Simulation summary

A C_N-C_Si pair in β-Si3N4 (charge 0, spin 1/2, on the N site with 3 Si at a mean 1.73 Å, about Cs symmetry, nucleus: N with 1 C at 1.53 Å and 2 Si at 1.77 Å, 2.51 Å from the atom with the most spin, mean of 2 alike) was studied in r2SCAN on HSE06 geometries (remark: in a test radical the isotropic part was over 25% off the all-electron value), where its isotropic hyperfine parameter A_iso of ¹⁴N equals 10.9 MHz and its b(¹⁴N) in A∥ = a + 2b equals 1.74 MHz.
An O_N-Va_Ga pair in alpha-GaN (charge +1, spin 3/2, about Cs symmetry, nucleus: N with 3 Ga at 1.93 to 1.94 Å, with the most spin, mean of 3 alike) was studied in r2SCAN on HSE06 geometries (remark: a state with opposed spins is lower; the ground state is unsure; in a test radical the isotropic part was over 25% off the all-electron value), where its isotropic hyperfine parameter A_iso of ¹⁴N equals 19.9 MHz and its b(¹⁴N) in A∥ = a + 2b equals 12.8 MHz.